Computed values

| formula | system | method | remark | result |
|---|---|---|---|---|
| Si₄O₅N₂ layer on Si(001) | Si dangling bond (backed by three Si, a centre of the Pb family) with added SH near the interface, 0.9 Å into the Si from interface 1 | HSE06 | one site in one model; one charge is only metastable; a lower structure may be missing; the passivant also bonds to other atoms; this method missed its lab check | (+1/0) charge transition level above the Si VBM -1.61 eV |
| vacancy on an O site with N incorporated, near the interface of SiO₂ on Si(001) (structure model 2) | 0.8 Å into the Si from interface 1 | HSE06 | one site in one model; one charge is only metastable; includes a wider rearrangement of the stack; its depth differs with its charge; this method missed its lab check | (0/-1) charge transition level above the Si VBM 1.18 eV |
| O vacancy near the interface of HfO2/SiO2 on Si(001) (model 2) | 0.3 Å into the amorphous HfO2 from interface 3, the second interface of SiO2 with HfO2, at a site bonded to 3 Hf | r²SCAN | one site in one model; a metastable level in HSE06; the same calculation in HSE06 missed its lab check | (+1/0) charge transition level above the Si VBM 0.47 eV |